Computed values

K$_3$Na$_3$MgCl$_8$ (space group #166) was studied in r2SCAN+rVV10, where its minimum Mg–Cl interatomic distance equals 2.54 Å, its minimum Na–Cl interatomic distance equals 2.79 Å and its minimum K–Cl interatomic distance equals 3.06 Å.

Within r²SCAN, Ba2Pt3CuZn4 (space group P-4m2) is found to have a ρ × λ (worst axis) of 33.6 ×10⁻¹⁶ Ω m².

Rh$_2$ZrAl (space group #123) was studied in r²SCAN, where its average imaginary part of the interband relative permittivity (800–2500 nm) equals 24.

LaPdScSe3 (space group P21/m) was studied in r²SCAN, where its interband ε$_2$ at 3 eV equals 11 and its interband ε$_2$ at 5 eV equals 8.5.